With r²SCAN+rVV10 with HSE06 band edges, we obtain for the P63/m PrBr3(10-10)/F-43m GaAs(110) heterojunction, coincidence cell 3 (remark: 4f levels left out) a VBO (PrBr3 relative to GaAs) of -2.59 eV and a CBO (PrBr3 relative to GaAs) of 0.409 eV.
With r²SCAN+rVV10 with HSE06 band edges, we obtain for the P21/c Ca3WO6(001)/F-43m GaAs(100) heterojunction, coincidence cell 2 a VBO (Ca3WO6 relative to GaAs) of -3.53 eV and a CBO (Ca3WO6 relative to GaAs) of -0.216 eV.